Computed values

With TASK, we obtain for Hf_Si near the o-Hf0.5Zr0.5O2(100)/a-SiO2 interface (site in the amorphous SiO2 film, 2.1 Å off interface 2, CN = 4 (O)) (remark: one site in one model; shallow levels aren't counted; includes a wider rearrangement of the stack; a more oxidized form may be more stable; its depth differs with its charge) a stable charge with the Fermi level at the VBM of orthorhombic Hf0.5Zr0.5O2 of 4 e and a stable charge with the Fermi level at the CBM of orthorhombic Hf0.5Zr0.5O2 of 0.00 e. Calculations on an O vacancy near the interface of orthorhombic Hf0.5Zr0.5O2(100) on amorphous Al2O3 (1.9 Å into the amorphous Al2O3 from interface 2, at a site bonded to 3 Al) with HISS (remark: one site in one model; shallow levels aren't counted; a lower structure may be missing) yield a stable charge with the Fermi level at the VBM of orthorhombic Hf0.5Zr0.5O2 of 2 e and a stable charge with the Fermi level at the CBM of orthorhombic Hf0.5Zr0.5O2 of 0.00 e.